hexagonal V2CS (space group No. 194) was studied in PBEsol, where its lowest optical phonon at the zone centre (negative if imaginary) equals 126.2 cm⁻¹.

Within rev-vdW-DF2, SnZnGe2O6 (space group R3) is found to have a volume of 13.8 Å³/atom.

monoclinic ZrS3 (space group No. 11) was studied in HSE06+D3, where its theoretical band gap equals 1.98 eV. When ZrS3 (P21/m) is measured, the optical gap is 2.08 eV (ZrSe3 type, single crystal, indirect exciton gap, E perpendicular to b, optical absorption).

trigonal ZnCd3S3Te (space group No. 156) was studied in SG4, where its volume equals 25.5 Å³/atom.

FeBiO4 (space group I41md) was studied in HSE06 (remark: doubtful: a missing or small moment may come from starting with too little spin, or none), where its largest spin moment on one atom equals 2.903 μB.

Within r²SCAN+rVV10, trigonal Al3Co2 (space group No. 164) is found to have a density of states within about 0.2 eV of the Fermi level of 0.759 states/eV per atom.

tetragonal PtCo6Rh (space group No. 123) (ε_biax = -3% in the (100) plane) was studied in MACE-MPA-0 (machine-learned potential), where its volume equals 11.8 Å³/atom.

Within SevenNet-l3i5 (machine-learned potential), Cu3SbS4 (space group P-43m) (P-42m order) (remark: doubtful: a label or description may not fit the structure that was computed) is found to have an energy relative to the P-43m order of 0.000 meV/atom.

Within PBEsol, rhombohedral ZrZnO3 (space group No. 161) is found to have a shear modulus (Hill average) of 68.85 GPa, a Young's modulus (Hill average) of 182.4 GPa, an elastic constant C11 of 288.5 GPa, an elastic constant C12 of 150.7 GPa and an elastic constant C13 of 118.7 GPa.

Within rev-vdW-DF2, cubic BiCu3Se4 (space group No. 215) (lattice parameters set to Cu3BiS4 values) is found to have a density of states within about 0.2 eV of the Fermi level of 0.402 states/eV per atom.

trigonal HgSe (space group No. 154) (+2.4% strain along [1-100], no Poisson relaxation) was studied in HSE06 (remark: doubtful: two programs disagree under PBEsol), where its electron effective mass equals 0.52 m_e. As measured, unstrained HgSe (zinc blende, F-43m) has an electron mass of 0.03 m_e.

Within r2SCAN, Ca4CoNi3Ga8 (space group Cm) is found to have a mean distance from the Ca site to its first shell of neighbours of 3.230 Å.

Within PET-OMAD-S+D3(BJ) (machine-learned potential), trigonal PbCa2Cl6 (space group No. 162) (ε_biax = -0.75% in the (0001) plane) is found to have an energy relative to the unstrained cell of 0.436 meV/atom and a mean in-plane stress, positive in tension of -0.345 GPa.

orthorhombic Al2NAs (space group No. 51) was studied in HSE06+D3, where its theoretical smallest direct gap equals 0.714 eV.

Within PBEsol+DMFT, hexagonal VWCd2N4 (space group No. 187) is found to have a largest lasting moment of a d shell in the paramagnet of 0.559 μB, a largest instantaneous moment of a d shell of 1.701 μB and a mass enhancement of the quasiparticles of 1.718.

orthorhombic ZrCu3NaSe2S2 (space group No. 35) was studied in r2SCAN, where its electron effective mass equals 0.34 m_e.